Rh in Fm$\bar{3}$m, isolated [100] wire in vacuum, 0.83 nm in diameter,, 15 atoms per repeat, 300 K, current along the wire; PBEsol on rescaled r2SCAN geometries (remark: not checked against measurements; functionals differ widely on its moments); ballistic Landauer conductance: 8.37 G₀; ballistic conductance per unit area: 1.21 ×10¹⁵ S/m²; ballistic G/A as a fraction of the bulk value: 0.505; (σ/τ)/(σ/τ)_bulk at equal constant τ: 0.145; majority-spin fraction of the ballistic conductance: 44 %